Calculated properties

α-cristobalite SiO2 (101) with silanol number αOH = 4.9 nm⁻² (single silanols), surface O atom (bonded to Si, and to Hf of the adsorbate; 0.3 Å below the adsorbate-free surface's top heavy atom) beside the adsorbed product of the step Hf-O-H* + LaCp3 → Hf-O-La(C5H5)2* + CpH (earlier: HfCl4 binds at O-H and loses Cl as HCl, then H2O replaces the grafted group's Cl with OH, releasing HCl (three times)), adsorbate coverage of 0.61 per nm²; r2SCAN on r2SCAN+rVV10 geometries (remark: the product may have lower forms); ground-state QTAIM charge of O -1.46 e; Q_Bader of O (final state, incl. core-hole charge) -0.82 e